First-principles data

Within MACE-MPA-0 (machine-learned potential), MgAlInPbO6 (R3) is found to have a volume of 11.7 Å³ per atom.
Co3PtN (P-4m2) was studied in r²SCAN (remark: not the ground state), where its volume equals 11.0 Å³ per atom.
Within PET-OMat-S (machine-learned potential), CoCu7 (P2/m) is found to have a formation energy of 0.06 eV per atom.
GaAsS4 (I-4) (on the lattice of InAsS4) was studied in PET-OMat-S (machine-learned potential), where its bulk modulus equals 12 GPa.
Within HSE06, RuAgF$_{6}$ (P$\bar{3}$1c) (at a pressure of 10 GPa) is found to have a volume of 12.3 Å³ per atom.
BaAg2AlSe4 (I-42m) was studied in PET-OMAD-S (machine-learned potential), where its formation energy equals -0.82 eV per atom.
MgHg2Zn2Te5 (C2221) was studied in PBEsol, where its calculated smallest direct gap equals 0.377 eV.
Within WC, In3GaTe2S2 (F222) is found to have a formation energy of -0.30 eV per atom.
Within HSE06, Nb$_{2}$Ni (Fmmm) is found to have a density of states within about 0.2 eV of the Fermi level of 0.614 states/eV per atom, a mean Fermi velocity of 5.658 10⁵ m/s, a shear modulus (Hill average) of 64.40 GPa, a Young's modulus (Hill average) of 174.2 GPa, a Poisson's ratio (Hill average) of 0.352 and a longitudinal speed of sound in a polycrystal of 5.635 km/s.
V$_{2}$Cr$_{3}$ (I4/mmm) was studied in r²SCAN (remark: doubtful: the reference from which the result counts may be unsound), where its formation energy equals 0.07 eV per atom.
Within AM05, ordered Mg$_{0.8}$Hg$_{0.2}$O (C2/m) is found to have a formation energy of -2.23 eV per atom.
Within HSE06, Pd$_{3}$In$_{2}$Sn$_{3}$ (R$\bar{3}$m) (at a pressure of 20 GPa) is found to have a volume of 17.4 Å³ per atom.